DFT results

## interface model 2 of SiO₂ on Si(001), Si dangling bond (backed by three Si, a model of the Pb1 centre) near the interface, 1.1 Å into the Si from interface 2, total charge 0, reaction: Si• + H2O → Si-OH + H
r2SCAN+rVV10 + transition-state theory with a kT/h prefactor results
remark: one path at one site in one model; the released atom ends up bonded, not free; not checked against measurements
order of magnitude, log10(k/s⁻¹), of the forward rate with zero-point vibrational energy correction at 125 °C: 5.0
order of magnitude, log10(k/s⁻¹), of the forward rate with zero-point vibrational energy correction at 400 °C: 8.5
common logarithm of the zero-point-corrected back-reaction rate in s⁻¹ at 125 °C: 4.9
common logarithm of the zero-point-corrected back-reaction rate in s⁻¹ at 400 °C: 8.4

## GaAs (F-43m) with Hf on 6.25% of the Ga sites (1.4×10²¹ cm⁻³), periodic array of neutral dopants, at the undoped r2SCAN lattice, no spin-orbit coupling
HSE06 on r2SCAN geometries results
remark: not checked against measurements
mean energy of the second-lowest majority-spin Hf d level in the conduction band relative to the VBM: 1.97 eV
onset of the second-lowest majority-spin Hf d-derived conduction-band level above the VBM: 1.97 eV
E_top(second-lowest Hf d level, majority spin, in CB) − E_VBM: 1.97 eV
occupancy of the second-lowest spin-majority Hf d band inside the conduction band: 0.0 %
on-site Hf contribution to the second-lowest majority-channel Hf d state in the conduction band: 65 %

## gas-phase ligand exchange between Pt(CH₂CHCH₂)₂ and Ga(CH₃)₃ to form Pt(CH₂CHCH₂)(CH₃) and Ga(CH₂CHCH₂)(CH₃)₂
ωB97M-V//ωB97X-D3(BJ) results
transmission coefficient κ (Eckart tunneling, highest TS, 100 °C): 1
transmission coefficient κ (Eckart tunneling, highest TS, 200 °C): 1
transmission coefficient κ (Eckart tunneling, highest TS, 300 °C): 1
transmission coefficient κ (Eckart tunneling, highest TS, 400 °C): 1

## nitrogen vacancy near the interface of (0001)-oriented GaN with Al₂SiO₅, distance from interface 1 1.5 Å, within GaN, (0001) Ga-face in contact with Al₂SiO₅
HISS results
remark: one site in one model; one charge is only metastable; the same calculation in HSE06 missed its lab check
defect transition level (-1/-2) above E_V of GaN: 5.05 eV
defect transition level (-2/-3) above E_V of GaN: 4.82 eV

## silver (111) surface, bare before adsorption, with 27.8 × 10¹⁴ O atoms/cm² adsorbed, reaction H2O(g) → O(surface) + H2(g), simulation cell with a 0.86 nm² cross-section parallel to the surface
RPBE//r2SCAN+rVV10 results
remark: r2SCAN+rVV10 missed its lab check; a rebuilt layer, which a real surface needn't reach; the slab may be too thin
ΔE_r averaged over coverage from 0 to this value: 2.42 eV

## α-quartz SiO₂, Mg-Cu pair (Mg_Si–Cuᵢ), charge +2, spin 3/2, about C1 symmetry, nucleus: Cu with 3 O at 1.85 to 1.94 Å, part of the defect, 3.95 Å from the atom with the most spin
r2SCAN on HSE06 geometries results
integrated spin magnetization in the atom's Voronoi volume: 0.693 electrons

## prereactive complex in the gas-phase abstraction reaction of Ta(CH₃)₃Cl₂ with OH forming Ta(CH₂)(CH₃)₂Cl₂ and H₂O, S = 1/2
ωB97X-D3(BJ) results
ΔS with respect to the free reactants at 298 K and 1 bar: -124.9 J/(mol K)
tantalum–oxygen interatomic distance for the additional bond joining the reactants: 1.86 Å
MBO(Ta–O) for the additional bond between reactants 1 and 2: 1.21
Hirshfeld charge of the first reactant fragment: 0.10 e
fragment spin population of reactant 1: 0.98

## reaction [Sn(OH)₄(H₂O)₂] + C₁₀H₁₆N₂O₈ ⇌ [Sn(C₁₀H₁₂N₂O₈)(H₂O)₂] + 4 H₂O in aqueous solution, ligand, in any protonation state: ethylenediaminetetraacetate
r2SCAN-D4/SMD//B3LYP-D4 with 12 explicit outer waters results
remark: not checked against measurements, and ωB97M-V/SMD's mean absolute error on binding constants is 2.5 log units
log10(K_eq) at T = 25 °C: 13.4

## Mg-doped GaAlAs₂ (P-4m2, 1.4×10²¹ cm⁻³, 12.5% of Al sites substituted), ordered alloy, periodically repeated neutral dopants, lattice constants fixed at the undoped r2SCAN values, no SOC
r2SCAN results
remark: the same calculation in HSE06 missed its lab check
calculated energy gap change of the dopant-free host with an equal number of holes in a homogeneous neutralizing background: 0.026 eV
blue shift of the absorption edge of the undoped host at the same hole concentration in jellium: 0.409 eV
hole effective mass from the plasma frequency (undoped host in jellium, same p): 0.514 m_0
unscreened plasma frequency ħω_p (undoped host, same hole density, compensating jellium): 1.92 eV

## rhodium (100) surface, bare before adsorption, with 13.9 × 10¹⁴ Cl atoms/cm² adsorbed, removal of one surface atom as RhCl3(g), simulation cell with a 1.15 nm² cross-section parallel to the surface
RPBE//r2SCAN+rVV10 results
remark: not checked against measurements; a rebuilt layer, which a real surface needn't reach; an upper bound; its electronic state is in doubt; r2SCAN+rVV10's magnetism here may be an artefact
lowest-energy removal cost among the sites examined, any ligands taken off the surface: 1.35 eV

## cubic diamond (C), substitutional W atom (WC), charge -1, spin 1/2, about D2d symmetry, nucleus: W with 12 C at 1.86 to 2.60 Å, part of the defect and with the most spin
HSE06 results
remark: transition-metal guests' couplings missed their lab check; the orbital term is left out, and may be large; the isotropic part lacks core polarization; in a test radical the isotropic part was over 25% off the all-electron value
anisotropic ¹⁸³W hyperfine coupling constant b (A∥ = a + 2b): 22.2 MHz

## InGaZnO₄ (space group No. 10), Mg-vacancy pair (MgZn–VIn), cation-ordered structure, In site coordinated by 6 O, average distance 2.19 Å, total magnetic moment 1 μB for q = -2 and 0 μB for q = -3
HISS + one-dimensional multiphonon theory with HSE06 coupling results
remark: the same atoms are lower as another defect; the pair isn't bound at some charges; from an extrapolated curve; other routes probably dominate; such values missed their lab check badly, and real capture can be far faster
direct nonradiative multiphonon hole capture cross section at T = 300 K, initial charge state -3: 7e-16 cm²

## Si(100)-(2×1):Cl with one Cl on each dimer atom, etch step (*Si)2SiCl2 + Br(g) → (*Si)SiBrCl2 + *Si• (Br• breaking the Si-Si back bond; once the site has reacted with 1 Cl2), simulation cell with a 1.18 nm² cross-section parallel to the surface
r2SCAN+rVV10 results
remark: this method missed its lab check on barriers; includes the strain of a crowded layer; semilocal DFT tends to lower or remove radicals' barriers; the path was followed in a higher electronic state; without the halogen atom's spin-orbit coupling
TS energy relative to separated reactants: -0.20 eV

## hydrogen-passivated germanium (110) surface, reaction Si(SiH3)4(g) + H* → Si(SiH3)3* + SiH4(g) (exchange with a surface group; the two bonds swap partners) at a surface Ge atom, cell cross-section 1.36 nm² parallel to the surface
ωB97M-V//r2SCAN+rVV10 results
remark: not checked against measurements
E_ads of the unreacted molecule (negative = bound): -0.45 eV
reaction energy ΔE, separated reactants → separated products: -0.56 eV

## F-covered AlN(0001) (3 F per 4 topmost Al), C atom (bonded to 3 H and Al) of intact adsorbed AlMe2Cl, coverage 1.00 × 10¹⁴ cm⁻²
HSE06 ΔSCF on r2SCAN+rVV10 geometries results
remark: its lab check passed, but had no case like this; the slab has an unscreened polarization field; the slab's own field lowers the top's lines by roughly 0.55 eV against the substrate's; at best metastable, as a reacted form is lower; a bond of the surface opens
BE(C 1s) relative to E_vac of the surface prior to adsorption (single-line experimental calibration): 289.62 eV

## bare Ir(111), band of the rock of CH3 bonded to C (mixed with the bend of CH bonded to two C and Ir; 3 modes per cell) at the reacting site after the step Pt(MeCp)Me3 → Pt(MeCp)Me2* + Me*, 1.0 nm² cell
r2SCAN+rVV10 results
remark: other bonds also changed, which the equation doesn't show; the product may have lower forms
participation of the named motion in the band: 35 %

## TiSi (space group Pnma), He migration by the interstitial mechanism, in the slowest direction, along [001]
r2SCAN+rVV10 + harmonic transition-state theory on rescaled r2SCAN geometries and vibrations results
remark: not checked against measurements
base-10 logarithm of the diffusivity D (m²/s) at 100 °C: -20.9
base-10 logarithm of the diffusivity D (m²/s) at 400 °C: -14.5
base-10 logarithm of the diffusivity D (m²/s) at 800 °C: -11.6
Arrhenius activation energy E_a of diffusion at 400 °C: 1.06 eV
common logarithm of the diffusion frequency factor D₀ in m²/s at 400 °C: -6.6

## indium gallium oxide (amorphous, 2 In per 1 Ga), O atom (bonded to 2 In and 1 Ga; to 2 In and 2 Ga without the defect; 3.26 Å from the defect) at two interstitial H from a split H2 (charge 0; as one H on metal and a hydroxyl; the metals nearest to either H are In at 1.7 Å, Ga at 2.5 Å, In at 2.7 Å, In at 2.8 Å and In at 3.0 Å)
LAK on r2SCAN geometries results
remark: such values missed their lab check; a learned potential made the glass; the sign means little, as η is near 1
¹⁷O QCC (C_Q): -2.44 MHz

## NH₂ on Al/Co-terminated CoAl(110) with 6.6 preadsorbed Al(CH₃) per nm², 0.91 nm² of surface per periodic cell
rev-vdW-DF2 results
remark: the layer rearranges into a higher form than its reference, and a lower one may exist
Bader charge on the adsorbate (net): -0.67 e
ΔWF on adsorption: -0.16 eV
highest harmonic vibrational frequency of the adsorbate: 3431 1/cm

## In at the coincidence interface of Cu(111) with β-Si3N4(0001), one solute atom per 0.50 nm², matched at 9:1 surface cells, rotated by 0°, Si3N4 strained by -0.3% and -0.3%
RPBE results
remark: the same calculation in r2SCAN missed its lab check; an idealized interface, with no sites tried inside the Si3N4; the conductor would break within itself first; the fracture surfaces are metastable; holds only for this coverage, as the guest rebuilds the face; includes a transfer of charge that parted faces wouldn't have
Rice-Wang ΔW_sep per solute, solute retained on the cleaved Si₃N₄ surface (< 0 embrittling): -0.67 eV

## gaseous Mo(NHSiH2NHSiH2N(CH3)2)(N(CH3)2)3
ωB97M-V//ωB97X-D3(BJ) results
E(triplet) − E(singlet): 27.3 kJ/mol

## hexagonal La₂O₃ (space group No. 164), C at the La position (CLa), N↑ − N↓ equivalent to 2 μB at q = +3 and 1 μB at q = +2
HISS + one-dimensional multiphonon theory with HSE06 coupling results
remark: the same atoms are lower as another defect; the host also self-traps holes; such values missed their lab check badly, and real capture can be far faster
direct nonradiative multiphonon hole capture cross section at T = 300 K, initial charge state +2: 2.4e-18 cm²

## amorphous indium gallium zinc oxide with an atomic ratio of In:Ga:Zn = 3:2:1, Ga atom (bonded to 4 O; 2.64 Å from the defect) at an O vacancy holding two H (charge +2; as one H on metal and a hydroxyl; the missing O was bonded to 2 In and 2 Ga; nearest metals Ga at 1.7 Å, In at 2.3 Å, In at 2.4 Å, Ga at 2.6 Å and In at 3.5 Å)
r2SCAN results
remark: not checked against measurements; a learned potential made the glass; without the cell's charged background, about 0.2 eV higher per unit of positive charge; with the core hole its sign may differ
initial-state chemical shift of the Ga 1s binding energy from its mean in the defect-free film: 0.71 eV
initial-state gallium 1s core-electron binding energy minus that of the same atom without the defect: 0.59 eV

## alpha-Al₂O₃, Ta interstitial (Taᵢ), charge 0, spin 1/2, about C1 symmetry, nucleus: O with 3 Al at 1.81 to 1.93 Å and 1 Ta at 2.18 Å, 2.18 Å from the atom with the most spin
PBEsol on HSE06 geometries results
remark: the sign means little, as η is near 1
nuclear quadrupole coupling constant of ¹⁷O: -1.31 MHz

## Mg-decorated (213̄1) twin boundary of hcp-Ru, number of solute atoms per unit GB area = 1.07 nm⁻²
RPBE results
remark: the same calculation in r2SCAN missed its lab check
solute segregation energy from its most stable site in bulk Ru to the most favourable segregation site (negative for exothermic segregation): -0.82 eV

## anatase TiO₂:Gd,F (1 Gd replacing Ti, 1 F replacing O, 16-formula-unit cell), most stable arrangement found, zero stress, space-group symmetry Pm, ideal anatase cell axes ordered a ≤ b, clamped single domain, 0 K
r2SCAN+rVV10 with PBEsol's Born charges and ε∞ results
remark: this method missed its lab check; functionals give different space groups; seems to include a switch that may be irreversible; the cell is polar, so this may be a frozen ferroelectric's response
large-signal permittivity along b over ±1 MV/cm: 92.8
P_ind along b (E = 1 MV/cm, stiffer sense): 5.29 μC cm⁻²
W_st (1 MV/cm, E ∥ b, stiffer sense): 2.60 J/cm³
induced polarization ΔP at E = 1 MV/cm in the more polarizable sense of b: 10.97 μC cm⁻²
volumetric capacitive energy density at 1 MV cm⁻¹ along b, for the field sign giving the larger induced polarization: 3.17 J/cm³

## Al3Sc (space group Pm-3m), Ca migration by the vacancy mechanism, on Al's site, paired with a vacancy of Al
r2SCAN results
calcium Bader net charge in the minimum-energy state: 1.14 e
magnetic moment of Ca in the lowest-energy state: 0 Bohr magnetons
defect-induced volume change upon relaxation, lowest-energy state: 14.2 Å3
minimum Ca-Al distance in the ground state: 2.80 Å
minimum Ca-Sc distance in the ground state: 2.85 Å

## hydroxylated monoclinic HfO₂(1̄11) surface (2.3 terminal OH/nm², 2.3 bridging OH/nm²), C atom (bonded to O and 3 C) of intact adsorbed tBuOH, coverage 0.76 × 10¹⁴ cm⁻²
r2SCAN on r2SCAN+rVV10 geometries results
C Bader charge (ground state): 0.48 e
q_Bader(C) with the core hole (hole charge included): -0.57 e
Bader electron gain ΔN of the adsorbate in response to core ionization (overestimates the transferred charge): 0.11

## monoclinic Ga₂O₃, Al-Fe pair (AlGa–FeGa), charge +1, spin 2, on the Ga site with 6 O at a mean 2.00 Å and the Ga site with 6 O at a mean 2.00 Å, about C1 symmetry, nucleus: Fe with 6 O at 1.86 to 2.18 Å, part of the defect and with the most spin
HSE06 results
remark: transition-metal guests' couplings missed their lab check; the ground state is unsure; the orbital term is left out, and may be large
principal value of A(⁵⁷Fe) closest to zero: -9.69 MHz
principal value of A(⁵⁷Fe) with the middle absolute value: -18.8 MHz
largest-magnitude principal value of the ⁵⁷Fe hyperfine tensor: -21.1 MHz
⁵⁷Fe Fermi contact hyperfine term due to core spin polarization: -31.5 MHz

## HfZrO₄ (space group No. 7), C at the O position (CO), O site, CN = 2 Hf + 2 Zr, ⟨d⟩ = 2.19 Å, M = 0 μB (q = +2) and 1 μB (q = +1), metastable geometry for q = +1
r2SCAN results
remark: it has rearranged away from the named sites; one charge is never the lowest (negative U); the host also self-traps holes; such values missed their lab check
full width at half maximum of the emission band at 0 K for hole capture at charge +1: 0.48 eV

## amorphous indium gallium zinc oxide with an atomic ratio of In:Ga:Zn = 10:1:1, Zn atom (bonded to 4 O; 2.82 Å from the defect) at an O vacancy holding one H (charge -1; as H on metal; the missing O was bonded to 4 In; nearest metals In at 2.0 Å, In at 2.0 Å, In at 2.5 Å, In at 2.5 Å and Zn at 3.4 Å)
LAK on r2SCAN geometries results
remark: such values missed their lab check; a learned potential made the glass; it may ionize in a larger cell; metals trap two of the electrons, and in HSE06 such forms are almost never as stable as charge +1
C_Q(⁶⁷Zn): 20.5 MHz

## H-terminated Ge(001)-(2×1), neutral Bi atom on Ge's site, cell cross-section 1.28 nm² parallel to the surface
rev-vdW-DF2//r2SCAN+rVV10 results
remark: r2SCAN+rVV10 missed its lab check
energy of the atom in the third layer between the dimer rows relative to the ninth layer: -0.23 eV
E_seg(9→3), site below a dimer row, negative = favourable: -0.05 eV
E(layer 4, between dimer rows) − E(layer 9): -0.18 eV
energy change on moving the atom from the ninth to the fourth layer, beneath a dimer row: 0.06 eV
E_seg, 9th → 6th layer (negative if favorable): -0.03 eV
segregation energy, layer 9 → top layer, referenced to ½ H₂ for the H released from that site, negative if favourable: -1.50 eV